First-principles data

CrMn3P4 [Pm] by PBEsol → enthalpy of formation -0.72 eV per atom
Pd7AgCuSn3 [Imm2] by HSE06 → enthalpy of formation -0.55 eV per atom
ScAg4Sn [F-43m] by r2SCAN → enthalpy of formation -0.07 eV per atom
Ga4C2SSe [I-4] by MS2 → enthalpy of formation -0.08 eV per atom
NbW4Si3C8 [P3m1] by BLYP (remark: doubtful: it includes the strain energy of another functional's geometry) → enthalpy of formation 0.18 eV per atom
ordered InP0.25As0.75 [Amm2] by PET-OMAD-S+D3(BJ) (machine-learned potential) → enthalpy of formation -0.13 eV per atom
Hf2TaW6 [C2/m] by WC (remark: doubtful: it includes the strain energy of another functional's geometry) → enthalpy of formation 0.01 eV per atom
ordered Cd0.5Zn0.5SnO2 [Cmmm] by SevenNet-0 (machine-learned potential) → enthalpy of formation -0.95 eV per atom